{"compound": "trigonal SrMn₂Sb₂(101̄2) surface", "space_group": "P3̄m1, #164", "system": "Sb termination above Mn", "method": "r2SCAN+rVV10", "surface relaxation Δz of the outer Sb atoms (relative to the slab center, outward positive) [Å]": 0.06}
{"compound": "eta-AuSn₄(0 0 1) surface", "space_group": "Ccce, #68", "system": "2 Sn termination above Au", "method": "r2SCAN meta-GGA", "surface relaxation Δz of the outer Sn atoms (relative to the slab center, outward positive) [Å]": -0.16}
{"compound": "Ca2NiPtO6", "space_group": "C2/m", "system": "(001) surface, ending in half a plane of Ni over O", "method": "r2SCAN meta-GGA", "surface relaxation Δz of the outer Ni atoms (relative to the slab center, outward positive) [Å]": -0.70}
{"compound": "cubic Ba₃InO(1 0 0) surface", "space_group": "Pm3̄m, #221", "system": "a half layer of Ba₂O termination above BaIn", "method": "r2SCAN+rVV10", "surface relaxation Δz of the outer O atoms (relative to the slab center, outward positive) [Å]": -0.20}
{"compound": "Ti2Rh6B", "space_group": "Fm-3m", "system": "(110) surface, ending in 2 Rh over Ti2Rh2B", "method": "r2SCAN meta-GGA", "surface relaxation Δz of the outer Rh atoms (relative to the slab center, outward positive) [Å]": -0.14}
{"compound": "monoclinic Cs₂HgI₄(0 1 0) surface", "space_group": "P2₁/m, #11", "system": "I termination above Cs₂HgI₂", "method": "r2SCAN+rVV10", "surface relaxation Δz of the outer I atoms (relative to the slab center, outward positive) [Å]": 0.01}
{"compound": "rhombohedral In₃Te₄(101̄1) surface", "space_group": "R3̄m, #166", "system": "a half layer of In termination above Te, Te, In and In", "method": "r2SCAN+rVV10", "surface relaxation Δz of the outer In atoms (relative to the slab center, outward positive) [Å]": 0.14}
{"compound": "SbAsTe3", "space_group": "C2/m", "system": "(100) surface, ending in Te over AsTe", "method": "r2SCAN+rVV10", "surface relaxation Δz of the outer Te atoms (relative to the slab center, outward positive) [Å]": -0.03}
{"compound": "orthorhombic GdCoSi₂(0 1 0) surface", "space_group": "Cmcm, #63", "system": "Si termination above Gd", "method": "r2SCAN meta-GGA", "surface relaxation Δz of the outer Si atoms (relative to the slab center, outward positive) [Å]": -0.29}
{"compound": "rhombohedral LaGaN(101̄1) surface", "space_group": "R3̄m, #166", "system": "Ga termination above N", "method": "r2SCAN meta-GGA", "surface relaxation Δz of the outer Ga atoms (relative to the slab center, outward positive) [Å]": 0.16}
{"compound": "tetragonal Y₅Ni₂Bi(1 0 1) surface", "space_group": "I4/mcm, #140", "system": "a half layer of Y termination above Y and Ni", "method": "r2SCAN meta-GGA", "surface relaxation Δz of the outer Y atoms (relative to the slab center, outward positive) [Å]": -0.17}
{"compound": "MnCo5Al6", "space_group": "Cmmm", "system": "(010) surface, ending in Co2Al2 over MnCoAl2", "method": "r2SCAN meta-GGA", "surface relaxation Δz of the outer Al atoms (relative to the slab center, outward positive) [Å]": 0.10}